DFT results

* Ca5Si2Bi [#140]: r²SCAN ΔE_hull 0.0 meV/atom, cohesive energy Ec 3.51 eV per atom, formation enthalpy with spin-orbit coupling -0.749 eV per atom
* Ti3Mn4Al [#123]: r²SCAN ΔE_hull 51 meV/atom
* In13Sn3 [#38]: r²SCAN ΔE_hull 51 meV/atom
* MnAsF2 [#11]: r2SCAN+U+rVV10 ΔE_hull 210 meV/atom, density 3.86 g/cm^3
* In3Sn [#12]: r²SCAN ΔE_hull 72 meV/atom
* Sm2CdGe2 [P4/mbm]: r²SCAN ΔE_hull 0.0 meV/atom
* In8GaSn2 [#71]: r²SCAN ΔE_hull 80 meV/atom
* TiNbMn2 [#123]: r²SCAN ΔE_hull 44 meV/atom
* Sc4MgC2Se [#187]: r²SCAN ΔE_hull 29 meV/atom, cohesive energy Ec 5.34 eV per atom, electronic density of states at the Fermi level N(EF) 0.26 per eV per atom, unrenormalized Sommerfeld coefficient γ0 4.88 mJ/(mol K²)
* CaIn6Sn [#123]: r²SCAN ΔE_hull 76 meV/atom
* strontium chromite (SrCrO3) [#140]: r2SCAN+U ΔE_hull 32 meV/atom, density 5.59 g/cm^3
* Ti4Mn3Au [P4/mmm]: r²SCAN ΔE_hull 38 meV/atom
* lithium iridate (Li2IrO3) [#15]: r²SCAN ΔE_hull 0.0 meV/atom, cohesive energy Ec 4.69 eV per atom, density 7.94 g/cm^3, formation enthalpy with spin-orbit coupling -1.571 eV per atom
* SrRh2Zn [#166]: r²SCAN ΔE_hull 47 meV/atom
* TaNiP8 [#163]: r²SCAN ΔE_hull 36 meV/atom
* Ca3In12Ga [#123]: r²SCAN ΔE_hull 60 meV/atom
* Ba8Ni6N7 [#15]: r²SCAN ΔE_hull 4 meV/atom
* Nb5Ru6Cu [#71]: r²SCAN ΔE_hull 35 meV/atom
* Rb2CoTe3O12 [R-3m]: r²SCAN ΔE_hull 0.0 meV/atom, cohesive energy Ec 3.89 eV per atom, density 5.38 g/cm^3, formation enthalpy with spin-orbit coupling -1.263 eV per atom
* MgZnIn14 [P4/mmm]: r²SCAN ΔE_hull 51 meV/atom
* NiIn6 [#123]: r²SCAN ΔE_hull 68 meV/atom
* ZnIn5 [#65]: r²SCAN ΔE_hull 76 meV/atom
* Ti3NbMn4 [Pmmm]: r²SCAN ΔE_hull 26 meV/atom
* V4AlSn [#65]: r²SCAN ΔE_hull 38 meV/atom
* Ca3ZnIn12 [#123]: r²SCAN ΔE_hull 68 meV/atom
* AgSnP14 [#62]: r²SCAN ΔE_hull 19 meV/atom
* Ca3In11 [#71]: r²SCAN ΔE_hull 41 meV/atom
* Ag2In8Ga [#12]: r²SCAN ΔE_hull 61 meV/atom
* HfTa3Mn8 [#156]: r²SCAN ΔE_hull 36 meV/atom
* Ta3Pd3Te14 [#11]: r2SCAN+rVV10 ΔE_hull 4 meV/atom
* Er6CoTe2 [#38]: r2SCAN+rVV10 ΔE_hull 10 meV/atom
* ordered In0.7Ga0.3 [#2]: r²SCAN ΔE_hull 51 meV/atom